First-principles data

Au₃PtLa₂Ge₄ (P4̄m2) by r²SCAN => field gradient Vzz (La) 2.31 ×10²¹ V/m², field gradient's asymmetry (La) 0.69, quadrupole coupling size (La) 11.5 MHz, highest NQR line (La) 2.34 MHz
Ti₄SiN₂S (P6̄m2) by r²SCAN => highest NQR line (S) 2.92 MHz
Ni-diopside (NiCaSi₂O₆) by r2SCAN+U => mean Bader charge (Ca) 1.64 e, mean Bader charge (Ni) 1.40 e, mean Bader charge (Si) 3.32 e, mean Bader charge (O) -1.61 e
In₂Ag₄Ca (R3̄m) by r²SCAN => colour CIELAB (L*) 90, colour CIELAB (a*) -2, colour CIELAB (b*) 19, colour CIELAB (C*) 19
GaInAu₂Se₄ (I4̄) by r2SCAN+rVV10 => colour CIELAB (L*) 62, colour CIELAB (a*) 6, colour CIELAB (b*) 5, colour CIELAB (C*) 7
In₃LaS₆ (P2₁/m) by r²SCAN => elastic constant (C11) 111 GPa, elastic constant (C12) 58.4 GPa, elastic constant (C13) 49.1 GPa, elastic constant (C22) 133 GPa, elastic constant (C23) 37.2 GPa, elastic constant (C33) 90.6 GPa
In₃AuLa₃Ge₂ (P6̄2m) by r²SCAN => interband ε2 (0.5 eV) 67, interband ε2 (0.75 eV) 39, interband ε2 (1 eV) 30, interband ε2 (1.25 eV) 33, interband ε2 (1.5 eV) 33, interband ε2 (2 eV) 23
ZnPd₂Ti (I4/mmm) by r²SCAN => wavelength (dip in reflectance) 440 nm, reflectance (dip in reflectance) 45 %
AgBaSb (I4₁md) by r2SCAN+rVV10 => distance to the next valence band 0.63 eV
In₂MnCaCl₆ (R3̄) by r2SCAN with spin–orbit coupling => magnetic anisotropy constant -0.021 MJ/m³, magnetic anisotropy energy -0.035 meV per magnetic atom
GaPtO₄ (I4₁md) by r²SCAN => sunlight absorbed by an opaque piece 74 %, daylight through a 10 nm film 82 %, width of hyperbolic range 0.00 eV, mean interband ε2 from 800 to 2500 nm 11
La₂ON (P3̄m1) by r²SCAN => resistivity times mean free path along worst axis 28.7 ×10⁻¹⁶ Ω m²
CoLiN (Pnma) by r²SCAN => distance to the next valence band of its spin 0.06 eV
C₁₄H₁₄CuN₄O₆ (P1̄) by r2SCAN+rVV10 => mean spins with what they induce (Cu) 1 μB
alpha-ZnSO₄ by r²SCAN => elastic constant (C11) 184 GPa, elastic constant (C12) 55.0 GPa, elastic constant (C13) 70.9 GPa, elastic constant (C22) 112 GPa, elastic constant (C23) 39.6 GPa, elastic constant (C33) 128 GPa
Hg₂TeBr₃ (P2₁/c) by r2SCAN+rVV10 shifted to the HSE06 gap => refractive index at long wavelengths 2.45, electronic permittivity 6.02, refractive index at 589 nm 2.68, birefringence at long wavelengths 0.241, birefringence at 589 nm 0.316, onset of direct absorption at 1 per μm 2.84 eV
PdIr₂Mg₃GdLa₂ (Amm2) by r²SCAN => mean Bader basin volume (La) 22.7 Å³, mean Bader basin volume (Gd) 18.9 Å³, mean Bader basin volume (Mg) 7.8 Å³, mean Bader basin volume (Ir) 35.8 Å³, mean Bader basin volume (Pd) 40.7 Å³
Sc2Cu5Al5 (Pmmm) by r²SCAN (remark: metallic, and in good metals electrons carry most of the heat) => bulk over shear modulus 1.44, longitudinal sound speed 6.71 km/s, transverse sound speed 4.03 km/s, mean sound speed 4.46 km/s, Debye temperature 536 K, minimum lattice thermal conductivity 1.3 W/(m K)
Sc4NiPd (F-43m) by r²SCAN => interband ε2 (0.5 eV) 55, interband ε2 (0.75 eV) 35, interband ε2 (1 eV) 34, interband ε2 (1.25 eV) 36, interband ε2 (1.5 eV) 27, interband ε2 (2 eV) 22
Al₂Pd₂Ir (Cmmm) by r²SCAN => reflectance (450 nm) 46 %, reflectance (550 nm) 50 %, reflectance (633 nm) 52 %, reflectance (650 nm) 53 %
MnCuTlCl₆ (C2) by r2SCAN+U+rVV10 => energy above hull 80 meV/atom, density 3.77 g/cm³, formation energy with spin-orbit coupling -1.016 eV/atom
Mg₂PoSe (I4̄2d) by r2SCAN shifted to the HSE06 gap with spin–orbit coupling => refractive index at 589 nm (across c) 2.63, refractive index at 589 nm (along c) 2.62
AuBa₄LiO₆ (Cmcm) by r²SCAN => energy above hull 0.0 meV/atom, cohesive energy 4.80 eV/atom, density 6.58 g/cm³, formation energy with spin-orbit coupling -2.297 eV/atom
Mo₂La₂O₉ (P1) by r²SCAN => electrons per atom (filled shells, La 5d) 1.0, band centre from the valence band top (filled shells, La 5d) -2.88 eV, electrons per atom (filled shells, La 4f) 0.2, band centre from the valence band top (filled shells, La 4f) -1.78 eV, electrons per atom (filled shells, Mo 4d) 3.4, band centre from the valence band top (filled shells, Mo 4d) -4.16 eV